Crystal & System & Method & Remark & Result \\
\hline
Mo impurity at the Σ9 (221)[1$\bar{1}$0] symmetric tilt grain boundary in face-centered cubic Cu & one solute atom per 0.77 nm² & DFT (r2SCAN) & only its sign was checked against measurements & ΔW$_{sep}$ per solute atom (Rice-Wang), as-cleaved solute site, negative for embrittlement 0.45 eV; change in work of separation per area, solute retained at the site exposed by cleavage 0.09 J m-2 \\
substitution of Si by Sb at the coincidence interface formed by the Si-terminated (111) surface of CoSi$_{2}$ and the N-terminated (0001) surface of WC-type TaN & one solute atom per 0.86 nm², matched at 7:12 surface cells, rotated by 10.9°, TaN strained by -2.2% and -2.2% & RPBE & the same calculation in r2SCAN missed its lab check; an idealized interface, with no sites tried inside the TaN; a lower structure may exist; the clean interface may be only metastable; the conductor would break within itself first; the fracture surfaces are metastable & free-surface minus interface segregation energy per solute atom (Rice-Wang, negative = embrittling), with the solute on the CoSi$_{2}$ fracture surface -1.49 eV \\
Σ5 (310)[001] symmetric tilt coincidence-site-lattice boundary in CsCl-type NiAl with Mn occupying the Al site & one solute atom per 0.78 nm² & RPBE & not checked against measurements & change in ideal work of separation per segregant atom, Rice-Wang thermodynamic model, segregant at its most favourable site on either fracture surface (negative if embrittling) -0.12 eV \\
Cl substitution for Ni at the Σ11 (113)[1$\bar{1}$0] symmetric tilt GB in fluorite NiSi$_{2}$ & one solute atom per 0.72 nm² & RPBE & not checked against measurements & change in ideal work of separation per segregant atom, Rice-Wang thermodynamic model, segregant at its most favourable site on either fracture surface (negative if embrittling) -3.28 eV \\
As on the Si site at the (110) twin boundary in MnP-type NiSi & one solute atom per 0.68 nm² & DFT (r2SCAN) & not checked against measurements; the fracture surfaces are metastable & change in ideal work of separation per segregant atom, Rice-Wang thermodynamic model, segregant at its most favourable site on either fracture surface (negative if embrittling) -1.24 eV; change in ideal work of separation per area, solute in its most stable free-surface site on either side -0.29 J m-2; surface binding energy of the solute with respect to a substitutional site in bulk NiSi, most stable site on either fracture surface, negative for binding -1.40 eV \\
boron interstitial impurity at the Σ3 (112)[1$\bar{1}$0] symmetric tilt grain boundary of CsCl-type RhAl & one solute atom per 0.87 nm² & RPBE & not checked against measurements & change in ideal work of separation per segregant atom, Rice-Wang thermodynamic model, segregant at its most favourable site on either fracture surface (negative if embrittling) -1.32 eV \\
O at the Σ11 (113)[1-10] symmetric tilt grain boundary in fcc Rh & one solute atom per 0.84 nm² & RPBE & only its sign in r2SCAN was checked against measurements & change in ideal work of separation per segregant atom, Rice-Wang thermodynamic model, segregant at its most favourable site on either fracture surface (negative if embrittling) -2.91 eV \\
indium at the coincidence-lattice interface of copper (111) with the nitrogen-terminated (111) face of TiN & one solute atom per 0.66 nm², matched at 4:3 surface cells, rotated by 30°, TiN strained by -2.4% and -2.4% & RPBE & the same calculation in r2SCAN missed its lab check; an idealized interface, with no sites tried inside the TiN & change in ideal work of separation per segregant atom, Rice-Wang thermodynamic model, segregant on the Cu fracture surface (negative if embrittling) -0.96 eV \\